Computed values

## hafnyl fluoride [Pca21, no. 29]
DFT-PBE results
atomic volume: 13.7 Å³/atom

## LiSi2BO6 [P1, no. 1]
DFT-r2SCAN results
density: 2.67 g/cm3
decomposition energy (negative if stable): 30 meV per atom
atomization energy per atom: 6.23 eV per atom

## BeW2F8 [C2, no. 5]
r2SCAN+U results
atomic volume: 15.2 Å³/atom

## BaMgHgAs2 [I-4m2, no. 119]
r2SCAN+rVV10 results
average sound velocity vm: 1.99 km/s
maximum sound velocity over all directions: 4.06 km/s
speed of the slowest acoustic mode in its slowest direction: 1.38 km/s
polycrystalline acoustic impedance: 22.9 MRayl
κ_min (Cahill, 300 K): 0.44 W/m·K

## LiSbF6 [R-3]
DFT-HSE06 results
magnetization M: 0.00 μB per atom

## CrSnSbO6 [P42nm, no. 102]
r2SCAN+U results
atomic volume: 11.2 Å³/atom

## Cs3FeS5 [C2/m]
r2SCAN+rVV10 results
magnetization M: 0.00 μB per atom

## AgNiF3 [R-3, no. 148]
DFT-r2SCAN results
remark: the magnetic order is undecided
maximum local magnetic moment: 1.71 μB
saturation magnetic polarisation Js: 0.00 T
energy of the lowest non-ferromagnetic order relative to the ferromagnetic state: 0.0 meV per magnetic atom

## Co2PtS3 [P-4m2]
r2SCAN+rVV10 results
maximum local magnetic moment: 2.12 μB
saturation magnetic polarisation Js: 0.00 T
energy of the lowest non-ferromagnetic order relative to the ferromagnetic state: -179 meV per magnetic atom

## ordered Cd0.5Zn0.5Te [P-4m2, no. 115]
DFT-r2SCAN results
formation energy: -0.56 eV per atom

## indium(II) sulfide [Pnnm, no. 58]
derived from the RPA on formation and cohesion (on PBEsol's orbitals) results
RPA-calculated energy of formation per atom of sulfur: -1.27 eV

## GdTiTeI5 [P1]
DFT-r2SCAN results
magnetization M: 0.88 μB per atom

## cubic barium plumbate [Pm-3m, no. 221]
DFT-PBE results
formation energy: -1.65 eV per atom

## Sr2CoO4 [P21/m]
DFT-r2SCAN results
density: 4.38 g/cm3
decomposition energy (negative if stable): 57 meV per atom
atomization energy per atom: 5.07 eV per atom

## AgAu3I4 [C2/m, no. 12]
r2SCAN+rVV10 results
density: 7.77 g/cm3
decomposition energy (negative if stable): 21 meV per atom
atomization energy per atom: 2.63 eV per atom

## CaAl2Te4 [I422]
DFT-HSE06 results
calculated band gap: 2.05 eV